Computed values

Ag_5 on O-terminated TiN(111), O filling every site of the next N layer, lowest in energy among the flat-lying isomers / r²SCAN+rVV10 (remark: the flat form may be barely stable, or a saddle; an idealized termination; the flat form isn't level) / shortest Ag-Ag distance in the cluster: 2.65 angstrom / min. distance to a surface oxygen atom: 2.53 angstrom / q$_{B}$(cluster): 1.06 e / μ$_{spin}$(cluster), Hirshfeld: 0.0 Bohr magnetons / cluster–support adhesion energy, E$_{adh}$ (gas-phase cluster fixed in the adsorbed geometry as reference, positive for binding): 2.92 eV
silver cluster containing 5 atoms, supported on ruthenium(0001), lowest in energy among the flat-lying isomers / r²SCAN+rVV10 (remark: the program warned about an electronic state) / shortest Ag-Ag distance in the cluster: 2.82 angstrom / min. distance to a surface ruthenium atom: 2.72 angstrom / q$_{B}$(cluster): -0.04 e / μ$_{spin}$(cluster), Hirshfeld: 0.0 Bohr magnetons / cluster–support adhesion energy, E$_{adh}$ (gas-phase cluster fixed in the adsorbed geometry as reference, positive for binding): 9.26 eV